* gaseous Bi(OH)3, name: trihydroxobismuth: binary-encounter-Bethe (BEB) theory on G0W0 levels//ωB97X-D3(BJ) (remark: not checked against measurements) Maxwellian electron-impact ionization rate coefficient at T_e = 2 eV 1.8e-16 m³/s, Maxwellian electron-impact ionization rate coefficient at T_e = 3 eV 1.7e-15 m³/s, Maxwellian electron-impact ionization rate coefficient at T_e = 5 eV 1.2e-14 m³/s, Maxwellian electron-impact ionization rate coefficient at T_e = 10 eV 6.7e-14 m³/s
* step Al(CH3)2Cl* → Al(CH3)Cl* + CH3* on the (110) surface of NiAl, Al/Ni-terminated, precovered with 1.2 iPr-dad per nm², 1.64 nm² cell, iPr-dad: 1,4-diisopropyl-1,4-diazabutadiene: optB88-vdW//rev-vdW-DF2 (remark: the same calculation in rev-vdW-DF2 missed its lab check on clean surfaces' barriers) forward activation barrier from the adsorbed reactant 0.55 eV, saddle-point energy with respect to the gaseous reactant -0.96 eV
* Nb (Im-3m), Os on Nb's site at the 1/2⟨111⟩ edge dislocation, Burgers vector 1/2⟨111⟩, line along ⟨112⟩, glide plane (110), one defect per 8.0 Å of line: r2SCAN on PBEsol geometries (remark: this method missed its lab check in other metals; only the best place tried, as it's hardly bound or is repelled) binding energy to the dislocation (positive = attractive) -0.04 eV
* Ru(acac)2(CO)2 adsorbed on Ru(10-15) precovered with 4.1 CH3 per nm², 1.69 nm² cell, acac: acetylacetonate: r2SCAN+rVV10//rev-vdW-DF2 (remark: the same calculation in rev-vdW-DF2 missed its lab check on clean surfaces; an adsorbed state may be short-lived) ΔE_ads relative to the clean surface (positive = weaker adsorption) 1.04 eV
* O interstitial near the amorphous Al2O3/bixbyite In2O3(001) interface, located 2.7 Å from interface 2 within a-Al2O3, at q = +2 bonded to 1 Al + 1 In + 1 O, at q = -2 bonded to 2 Al + 2 In: HISS (remark: one site in one model; not converged with the cell's size; its depth differs with its charge; the same calculation in HSE06 missed its lab check) thermodynamic charge transition level ε(+2/0) above the valence-band maximum of bixbyite In2O3 1.73 eV
* adsorbate-free GaP(110), reaction In(CH3)3(g) → In(CH3)2* + CH3* (dissociative adsorption; In(CH3)2 goes to the P atom and CH3 to the Ga atom) at two bonded surface atoms (bare Ga and bare P), 1.25 nm² surface cell: HSE06-D3(BJ)//r2SCAN+rVV10 (remark: not checked against measurements) final-state energy referenced to the separated reactants -1.99 eV
* H2 on Ru/Si-terminated RuSi(110) (CsCl type) with 15.4 F/nm² precoverage, 0.97 nm² surface supercell: optB88-vdW//rev-vdW-DF2 (remark: the layer has a lower arrangement that the search missed; the search may have missed a lower arrangement of the layer; may include a further rebuilding of the surface; the layer is metastable; a rough estimate, and no saddle) energy for the molecule to squeeze through the adlayer, with the gas-phase molecule as zero 1.04 eV
* cubic gallium(III) arsenide (GaAs) (#216), undissociated screw dislocation, Burgers vector 1/2⟨110⟩, line along ⟨110⟩, core structure: shuffle set, in the middle of a six-membered ring, dipole array with cores 20 Å apart: DFT-r2SCAN (remark: not checked against measurements) θ_min (dislocation core) 90 degrees, θ_max at the core 131 degrees, minimum Voronoi atomic volume deviation from the bulk value in the core region -2.2 %, max[(V_Voronoi − V_bulk)/V_bulk] over core atoms 1.8 %